Simulation summary

PET-OMat-S (machine-learned potential) gives Al2RhNi (Fm-3m, cubic) a formation energy of -0.82 eV per atom.

AM05 predicts that Pt4Cr3 (I4/mmm, tetragonal) has an electronic DOS in a window of about ±0.2 eV centered on the Fermi energy of 1.021 states/eV per atom.

DFT (r2SCAN) gives SnCdPb2Se2S2 (Pm, monoclinic) ((100) in-plane biaxial strain of +1.6%) a d_max from Pb to its first coordination shell of 3.343 Å and a (100) out-of-plane strain of -1.280 %.

HSE06+D3 predicts that C3H9ClSi (P21/m) (at 4 GPa) has an electron effective mass m* of 1.09 mₑ.